First-principles data

1. ZrK2F6 in C2/c: HSE06 computed smallest direct gap 8.03 eV, computed band gap in the presence of spin-orbit coupling 8.00 eV
2. SnCeLiCl6 in P-31c: r²SCAN+U computed smallest direct gap 2.12 eV, computed band gap in the presence of spin-orbit coupling 2.05 eV
3. AuGaTe3 in P-1: HSE06 computed smallest direct gap 0.42 eV, computed band gap in the presence of spin-orbit coupling 0.09 eV, computed spin-orbit-corrected direct band-gap energy 0.44 eV
4. MgTl3Rb3Cl8 in R-3m: HSE06 computed smallest direct gap 4.80 eV, computed band gap in the presence of spin-orbit coupling 4.55 eV, computed spin-orbit-corrected direct band-gap energy 4.55 eV
5. Sc4Ba3O9 in R-3: GW (G0W0 from r²SCAN) computed smallest direct gap 5.88 eV, quasiparticle weight at the valence band maximum 0.76, Z_CBM 0.82, computed band gap in the presence of spin-orbit coupling 5.63 eV, computed spin-orbit-corrected direct band-gap energy 5.88 eV
6. Rb4GeSiO6 in Cm: HSE06 computed smallest direct gap 5.21 eV, computed band gap in the presence of spin-orbit coupling 5.14 eV
7. Li2Nb4O11 in C2/c: HSE06 computed smallest direct gap 4.37 eV, computed band gap in the presence of spin-orbit coupling 4.11 eV
8. NaBO4H4 in P21/c: HSE06 computed smallest direct gap 7.15 eV, computed band gap in the presence of spin-orbit coupling 7.15 eV
9. Dy2TbRb3O6 in C2/m: HSE06 (remark: 4f levels left out) computed smallest direct gap 5.16 eV
10. MoTaSr2O6 in P21/c: HSE06 computed smallest direct gap 2.28 eV
11. NpBaK2F8 in I-4m2: HSE06 computed smallest direct gap 4.15 eV
12. Li3PtSc3O8 in R-3m: HSE06 computed smallest direct gap 3.96 eV, computed band gap in the presence of spin-orbit coupling 3.83 eV, computed spin-orbit-corrected direct band-gap energy 3.83 eV
13. HgCsAsSe3 in P21/c: HSE06 computed smallest direct gap 2.31 eV, computed band gap in the presence of spin-orbit coupling 2.25 eV, computed spin-orbit-corrected direct band-gap energy 2.27 eV
14. C34H26 in P-1: HSE06 computed smallest direct gap 2.57 eV, computed band gap in the presence of spin-orbit coupling 2.41 eV
15. K3InI4 in Cmmm: HSE06 computed smallest direct gap 3.63 eV, computed band gap in the presence of spin-orbit coupling 3.54 eV, computed spin-orbit-corrected direct band-gap energy 3.54 eV
16. C23H19N3S2 in C2: HSE06 computed smallest direct gap 3.61 eV, computed band gap in the presence of spin-orbit coupling 3.47 eV